Computed values

orthorhombic CH3Cl (Cmc21, orthorhombic), under 3 GPa | optB88-vdW | volume 10 A^3/atom
rhombohedral Y6WO12 (R-3, rhombohedral), under 12 GPa | hybrid DFT (HSE06) | lowest photon energy hν with α ≥ 10 μm⁻¹ 5.079 eV | reflectance R at λ = 589 nm 11.96 % | RI at 589 nm 2.057 | imaginary part of the refractive index at 589 nm 0.000 | RI at 193 nm 2.075 | imaginary part of the refractive index at 193 nm 0.482
MgSn2O3 (P3m1) | hybrid DFT (HSE06) | calculated lowest direct band-gap energy E_dir 2.258 eV
tetragonal Fe2NiB2 (P4/mbm, tetragonal) | DFT (PBEsol) | frequency of the lowest Γ-point optical mode (negative values denote imaginary frequencies) 142.9 cm^-1